DFT results

A Ga atom (bonded to 4 O at 1.83 to 1.92 Å) in amorphous InGaZnO4 (cooled at 3 K/ps) (defect-free, quenched sample 1) was studied in r2SCAN with semicore states (remark: such values missed their lab check; a learned potential made the glass), where its quadrupole interaction constant C_Q of the ⁷¹Ga nucleus equals 17.5 MHz. Within HSE06 on r2SCAN geometries, a Ga atom (bonded to 5 O; to 4 O without the defect; 2.21 Å from the defect) at interstitial H (charge -1; as H on metal; nearest metals Zn at 1.6 Å, In at 2.2 Å, Ga at 2.2 Å, Ga at 3.3 Å and Zn at 3.6 Å) in amorphous In-Ga-Zn oxide (In:Ga:Zn = 1:2:1) (remark: such values missed their lab check; a learned potential made the glass; usually not the lowest form at this charge; includes a lasting rearrangement of the glass) is found to have a quadrupole interaction constant C_Q of the ⁷¹Ga nucleus of -23.1 MHz. Within LAK on r2SCAN geometries, a Ga atom (bonded to 5 O at 1.85 to 2.02 Å) in amorphous InGaZnO_x (In/Ga/Zn molar ratio 2/1/2) (pristine structure from quench run 3) (remark: such values missed their lab check; a learned potential made the glass; the sign means little, as η is near 1) is found to have a quadrupole interaction constant C_Q of the ⁷¹Ga nucleus of -11.0 MHz. A Ga atom (bonded to 5 O; to 4 O without the defect; 3.95 Å from the defect) at an O vacancy (charge 0; the missing O was bonded to 3 Ga; nearest metals Ga at 1.5 Å, Ga at 1.7 Å, Ga at 2.2 Å, Ga at 3.3 Å and Ga at 3.5 Å) in amorphous Ga2O3 was studied in LAK on r2SCAN geometries (remark: such values missed their lab check; a learned potential made the glass), where its quadrupole interaction constant C_Q of the ⁷¹Ga nucleus equals 10.9 MHz.